{"formula": "monoclinic HfO2", "case": "native oxygen interstitial (O_i), charge +1, spin 1/2, about C1 symmetry, nucleus: Hf with 7 O at 2.05 to 2.26 Å, 3.22 Å from the atom with the most spin", "xc": "HSE06", "remark": "the isotropic part lacks core polarization", "smallest-magnitude principal value of the ¹⁷⁷Hf hyperfine tensor [MHz]": -4.95, "¹⁷⁷Hf A-tensor eigenvalue of intermediate magnitude [MHz]": -5.86, "¹⁷⁷Hf principal hyperfine coupling constant (largest in magnitude) [MHz]": -6.34}
{"formula": "nitrogen incorporated in place of oxygen in an amorphous oxide of In, Ga and Zn in the atomic ratio 2:1:1", "case": "at an O site originally bonded to Ga at 1.83 Å, Ga at 1.84 Å, Zn at 2.03 Å", "xc": "HISS", "remark": "a learned potential made the glass; not checked against measurements, and a related check on crystals missed; a single hole may be bound too weakly; one site in one model", "E_CBM - E(+/0) [eV]": 1.21, "E_CBM - E(0/-) [eV]": 1.25, "E(+/0) - E_VBM [eV]": 2.18, "E(0/-) - E_VBM [eV]": 2.14}
{"formula": "gas-phase reaction RuO2 → RuO + O", "xc": "a collision-limit estimate on ωB97M(2)//PBE0-D3(BJ) with Lindemann falloff", "remark": "not checked against measurements; far from the other functionals; spin-orbit coupling is treated only roughly; the products need a change of spin", "log₁₀ kub (s⁻¹), upper bound at T = 300 °C and p(N2) = 100 Pa": -41.7}
{"formula": "rearranged form of amorphous SiO2 with F", "case": "one impact of a neutral 5 eV H atom, incident along the normal, on a line that passes 0.56 Å from F 1.4 Å below the top and 0.92 Å from Si 2.3 Å below the top, slab at 0 K, depths below the host's highest atom, negative above it", "xc": "r²SCAN molecular dynamics", "remark": "one trajectory, not a mean; a learned potential made the glass", "projectile dNN (t = 0.3 fs) [angstrom]": 2.85, "projectile dNN (t = 2.3 fs) [angstrom]": 2.23, "projectile dNN (t = 4.4 fs) [angstrom]": 1.63, "projectile dNN (t = 6.7 fs) [angstrom]": 1.09, "projectile dNN (t = 8.6 fs) [angstrom]": 0.94, "projectile dNN (t = 10.3 fs) [angstrom]": 1.12}
{"formula": "gaseous AlS⁺", "case": "cation of: aluminium monosulfide", "xc": "ωB97M-V//ωB97X-D3(BJ)", "multiplicity of the most stable spin state": 3}
{"formula": "bare W(110)", "case": "reaction HfCp(NMe2)3 → C11H22HfN3* + H* (by C-H scission; HfCp(NMe2)3 = (cyclopentadienyl)tris(dimethylamido)hafnium) at a full inhibitor layer of iodoethane (bound by EtI → C2H4* + I* + ½ H2; 2.7 per nm²), 1.48 nm² cell, gas at 10 Pa", "xc": "transition-state theory on rev-vdW-DF2//r²SCAN+rVV10", "remark": "not checked against measurements; an unconfirmed saddle; the inhibitors move aside, over an unknown barrier; with estimated vibrations", "Arrhenius activation energy of the reaction from the adsorbed state at 250 °C [eV]": 0.64, "decadic logarithm of the rate coefficient in s⁻¹ for reaction out of the adsorbed state at 250 °C": 2.0, "log10 of the fraction of impinging molecules that react at 250 °C": -11.9}
{"formula": "amorphous In-Ga-Zn-O (In:Ga:Zn = 1:1:2)", "case": "O atom (bonded to 1 Ga and 2 Zn at 1.85 to 2.03 Å), defect-free, quenched sample 2", "xc": "r2SCAN", "remark": "such values missed their lab check; a learned potential made the glass", "¹⁷O C_Q [MHz]": -3.38, "quadrupolar asymmetry": 0.34}
{"formula": "single gas-phase pair of neutral Cr and Ir atoms", "case": "lowest electronic state found, relative to the separate atoms", "xc": "scalar-relativistic ωB97M-V", "remark": "not checked against measurements", "interaction energy ΔE_int at 0.7 Å [eV]": 701.8, "interaction energy ΔE_int at 0.8 Å [eV]": 395.7, "interaction energy ΔE_int at 0.9 Å [eV]": 229.8}
{"formula": "an adatom of Ge on free-standing monolayer 2H-MoS2", "xc": "HSE06", "most positive stable charge state [e]": 2, "lowest accessible stable charge state q [e]": 0.00}
{"formula": "ZrO2:La,Si (P21/c monoclinic), La on 12.5% and Si on 6.25% of cation sites, compensating vacancies on 3.12% of O sites", "case": "stress-free, one quasi-random Zr26La4Si2O62 cell", "xc": "HSE06 on r²SCAN+rVV10 geometries", "remark": "not checked against measurements; the polar phase is strongly distorted", "energy difference from the polar Pca2_1 phase, E − E(Pca2_1) [meV per formula unit]": -3.4}
{"formula": "180° domain wall on the (10-10) plane in wurtzite Al0.741Mg0.130Ti0.130N", "case": "the zigzag inversion boundary IDB*, one random arrangement of 216 sites", "xc": "HSE06 on r²SCAN+rVV10 geometries", "remark": "not checked against measurements", "areal energy density of the domain wall [mJ/m²]": 179, "mean barrier for uniform one-step translation of the domain wall without kinks or nuclei [mJ/m²]": 365}
{"formula": "O(2×1)/Mo(110) with threefold-hollow adsorption at θ_O = 0.5", "case": "Br atom (bonded to Hf, and to 2 Mo of the surface; one of 2 alike) of intact adsorbed HfBr4, coverage 0.89 per nm²", "xc": "PBEsol ΔSCF on r²SCAN+rVV10 geometries", "remark": "not checked against measurements; partly dissociated, with a bond stretched by over 18%", "Br 3d5/2 binding energy plus the adsorbate-free surface's work function minus the 3d5/2 binding energy of Br bonded to Hf in gaseous HfBr4 [eV]": -2.00}